First-principles data

Crystal, Space group, Functional, Magnetic moment per atom [μB per atom]
Ni3V2O8, Cmce, LDA+U, 0.5
W3Fe, Cmmm, LDA, 0.5